DFT results

formula	space group	system	theory	remark	result
Sc2SeS	R-3m	-	optB88-vdW	-	density of states within about 0.2 eV of the Fermi energy 0.534 states/eV per atom; Fermi velocity averaged over the Fermi surface 3.823 10⁵ m/s; relative total energy (R3m phase taken as zero) 0.44 meV/atom
Ca2Pd2In	Immm	-	rev-vdW-DF2	-	density of states within about 0.2 eV of the Fermi energy 0.567 states/eV per atom
intermetallic Ag5Sn	P-62m	-	PBEsol	-	density of states within about 0.2 eV of the Fermi energy 0.308 states/eV per atom
Cu3AlS4	I-42m	+2.25% uniaxial strain along [001], other dimensions held	r2SCAN	-	density of states within about 0.2 eV of the Fermi energy 0.709 states/eV per atom; energy relative to the unstrained structure 3.220 meV/atom; stress along the uniaxial loading direction (positive for tension) 2.549 GPa
FeCaSrBaO5	Imm2	-	r2SCAN	-	density of states within about 0.2 eV of the Fermi energy 0.287 states/eV per atom; spin polarisation in the vicinity of the Fermi level 99.90 %; maximum site-projected spin moment 3.365 μ_B
iridium oxide (IrO2)	P42/mnm	uniaxial strain ∥ [100]: +2%	PBEsol	-	density of states within about 0.2 eV of the Fermi energy 0.479 states/eV per atom; intraband plasma frequency ωp (isotropic average) 3.934 eV; bulk resistivity × MFP, directional mean 11.88 10⁻¹⁶ Ω m²; energy relative to the unstrained structure 1.307 meV/atom; stress along the uniaxial loading direction (positive for tension) 2.051 GPa
Ti2InSb3	P-4m2	-	LAK	-	density of states within about 0.2 eV of the Fermi energy 0.533 states/eV per atom
lutetium aluminum silicide (LuAl2Si2)	P-3m1	-	mBEEF	-	density of states within about 0.2 eV of the Fermi energy 0.277 states/eV per atom
V3Mo2Rh	P4/mmm	-	r2SCAN	-	density of states within about 0.2 eV of the Fermi energy 0.757 states/eV per atom; intraband plasma frequency ωp (isotropic average) 3.858 eV; intraband plasma frequency ωp (E ∥ ab) 4.055 eV; free-carrier plasma energy in the c direction 3.430 eV; bulk resistivity × MFP, directional mean 13.03 10⁻¹⁶ Ω m²; bulk resistivity × MFP, basal plane 11.67 10⁻¹⁶ Ω m²
Ti4IrPt	P4/mmm	-	vdW-DF2	-	density of states within about 0.2 eV of the Fermi energy 0.612 states/eV per atom
HfZr2N2	Immm	-	HISS+SOC	-	density of states within about 0.2 eV of the Fermi energy 0.305 states/eV per atom
CdI2-type NiTe2	-	-	r2SCAN+rVV10	-	density of states within about 0.2 eV of the Fermi energy 0.507 states/eV per atom; Fermi velocity averaged over the Fermi surface 5.816 10⁵ m/s
gold mercury tin telluride (Au2HgSnTe4)	I-42m	-	HSE06	-	density of states within about 0.2 eV of the Fermi energy 0.028 states/eV per atom
strontium silver lithium silicide (SrAgLiSi2)	I-4m2	in the SrAgCuSi2 lattice	HSE06	-	density of states within about 0.2 eV of the Fermi energy 0.298 states/eV per atom
aluminum carbide (Al2C)	P63/mmc	-	SCAN+rVV10	doubtful	density of states within about 0.2 eV of the Fermi energy 0.045 states/eV per atom
intermetallic Hf4IrAu	P4/mmm	uniaxial strain ∥ [001]: +3%	r2SCAN	-	density of states within about 0.2 eV of the Fermi energy 0.472 states/eV per atom; stress along the uniaxial loading direction (positive for tension) 2.925 GPa